Computed values

According to hybrid DFT (HSE06), NiSe (#176) (remark: doubtful: it includes the strain energy of another functional's geometry) has a formation enthalpy of -0.20 eV/atom. In experiments on NiSe (phase not stated), the formation enthalpy is -74.9 kJ/mol (298 K).
At the rev-vdW-DF2 level, ordered SnS0.4Se1.6 (#12) shows a V/N of 25.7 A^3/atom.
At the r2SCAN+rVV10 level, a Sc2ZrNiAu2Al3(010) slab (#38) (12.5 Å film) shows a work function Φ of 3.87 eV.
According to HISS, a ScFe4Si2(001) slab (#136) (7.4 Å film) has an electronic density of states near the Fermi level (within about 0.2 eV) of 0.280 states/eV per atom, a spin polarization around the Fermi energy of -12.87 % and a maximum site-projected spin moment of 3.026 Bohr magnetons.
According to SCAN+rVV10, the (100) surface of CdHg2STe2 (Imm2) (11.2 Å film) (remark: doubtful: it includes the strain energy of another functional's geometry) has a surface energy σ of 0.29 J/m2.
According to HSE03, a CaLa2Zn(010) slab (#71) (10.8 Å film) has a theoretical bandgap of 0.00 eV.
According to DFT (PBEsol), CrFeSb4 (P2/m) has a magnetization M of 0.33 μB/atom.
According to HISS+SOC, the (11-20) surface of BaGaGeH (P3m1) (6.5 Å film) has a theoretical minimum direct energy gap of 0.949 eV.
According to rMS-RPBEl, a Ca3Mg4(0001) slab (#176) (5.4 Å film) has a theoretical bandgap of 0.00 eV.
According to DFT (PBEsol), In2AlPAs2 (I-4m2) has a theoretical bandgap of 0.59 eV.
According to PET-MAD-S 1.6 (machine-learned potential), a neutral Pd vacancy defect (8-fold site) in Sc5RhPd4 (#123) (40-atom cell, from the pure elements) (remark: doubtful: a label or description may not fit the structure that was computed) has a formation energy E_f of 2.50 eV.
At the PET-OMat-S (machine-learned potential) level, a neutral Zr-on-Sn antisite in Zr5GaSn2 (#15) (32-atom cell, from the pure elements) shows a formation energy E_f of 2.04 eV.
At the DFT (PBEsol) level, a NbNi8(100) slab (#139) (7.5 Å film) shows a theoretical bandgap of 0.00 eV.
According to DFT (PBEsol), a neutral Zn vacancy defect in Cd2HgZnS4 (#1) (32-atom cell, from the pure elements) has a formation energy E_f of 3.89 eV.
At the SevenNet-0 (machine-learned potential) level, a CoNi5(100) slab (#65) (10.4 Å film) shows a surface energy σ of 1.95 J/m2.
According to DFT (PBEsol), a neutral B interstitial in CoNi7 (#225) (32-atom cell) has an electronic density of states near the Fermi level (within about 0.4 eV) of 1.370 states/eV per atom, a spin polarization around the Fermi energy of -64.61 %, a total spin magnetic moment of the cell of 22.05 Bohr magnetons and a maximum site-projected spin moment of 1.718 Bohr magnetons.
At the r2SCAN+SOC level, the (001) surface of PtCu2 (I41/amd) (22.3 Å film) shows a work function Φ of 5.25 eV.
According to DFT (PBEsol), a Mg5YAg6(001) slab (#10) (7.1 Å film) has a theoretical bandgap of 0.00 eV.
At the r2SCAN+D3(BJ) level, AuZn5 (P21/m) shows an electronic density of states near the Fermi level (within about 0.4 eV) of 0.239 states/eV per atom.
At the HISS+SOC level, La2NiCuGe2 (#187) shows a theoretical bandgap of 0.00 eV.
According to rVV10, a neutral Te-on-S antisite (site 1 of 2) in Mo3S3SeTe2 (Cm) (36-atom cell, from the pure elements) has a formation energy E_f of 1.29 eV.
At the DFT (r2SCAN) level, a CdAlSbS(11-20) slab (#160) (8.5 Å film) shows a theoretical minimum direct energy gap of 1.771 eV.
At the DFT (r2SCAN) level, substitutional Ge on the O site (6-fold site) in A-La2O3 (1 in 18) shows a substitution energy of 8.32 eV.
At the HSE06+D3(BJ) level, Ge substituting for S in orthorhombic SiS2 (Ibam) (1 in 24) shows a theoretical largest gap near EF of 2.871 eV and a theoretical E_LUMO − E_HOMO of 2.871 eV.
According to hybrid DFT (HSE06), a RbAuCdS2(001) slab (#54) (13.9 Å film) has a theoretical minimum direct energy gap of 1.270 eV.
According to WC, AlB3P2As2 (#156) has an electronic density of states near the Fermi level (within about 0.4 eV) of 0.149 states/eV per atom.
At the DFT (PBEsol) level, CsAlSe2 (#15) (remark: without LO-TO splitting) shows a highest Γ-point phonon frequency of 435 cm^-1.
At the DFT (PBEsol) level, a neutral Zr interstitial in MgZr3C2 (#194) (36-atom cell) shows an electronic density of states near the Fermi level (within about 0.4 eV) of 0.495 states/eV per atom.
At the DFT-LDA level, a slab cut parallel to the (001) plane of InVO4 (about 7 Å thick, with S for the outermost O) shows a magnetization M of 0.10 μB/atom.
According to hybrid DFT (HSE06), substitutional W on the vanadium site (site 1 of 4) in V2O3F3 (#1) (1 in 12) (remark: doubtful: the cell isn't fully relaxed) has a theoretical largest gap near EF of 2.734 eV, a theoretical E_LUMO − E_HOMO of 2.734 eV, a total spin magnetic moment of the cell of 7 Bohr magnetons and a maximum site-projected spin moment of 0.797 Bohr magnetons.
According to PBEsol+DMFT, a sheet of Zr3VSe8 (R-3m) (2 layers) has a maximum long-time d-shell magnetic moment in the paramagnetic phase of 1.320 Bohr magnetons, a largest instantaneous d-shell magnetic moment of 2.079 Bohr magnetons and a ratio of the quasiparticle effective mass to the band mass of 2.078.
According to SevenNet-0 (machine-learned potential), the (100) surface of CuIn2PSe2 (I-4m2) (4.1 Å film) has a surface energy σ of 0.32 J/m2.